Lu2O3 (P-3m1, #164), using the La2O3 cell parameters; DFT (PBEsol); Lu-site bond length averaged over the 7 nearest neighbours 2.506 angstrom
CuSn3O4 (P4mm, #99), using the CdSn3O4 cell parameters; rev-vdW-DF2; mean distance to the closest neighbouring atom 2.162 angstrom; Cu-site bond length averaged over the 4 nearest neighbours 1.986 angstrom